Computed values

With HSEsol, we obtain for the (010) facet of ZnBeS₂ (Pmc2₁) (6.3-Å-thick slab) a VBM depth below vacuum of 6.7 eV.

Calculations on a neutral V_In center (next to 6 In and 6 Sn) in Sn₂In₇ (P3̄1m) (supercell size: 27 atoms, chemical potential limit: In-rich) with HSE06 hybrid DFT (remark: doubtful: it includes the strain energy of another functional's geometry) yield an energy of formation of 0.1 eV.

With OFR2, we obtain for a neutral V_W center in Mo₂WTa (P4/mmm) (calculated in a cell of 32 atoms) a DOS near E_F (about ±0.4 eV) of 0.656 states/eV per atom.

With rVV10, we obtain for V₂MgCl₆ (C2/m) (remark: not the ground state) a G_Hill of 14.76 GPa, a Young's modulus (Voigt–Reuss–Hill average) of 37.57 GPa, a largest on-site spin moment of 2.581 Bohr magnetons and a VRH Poisson's ratio of 0.273.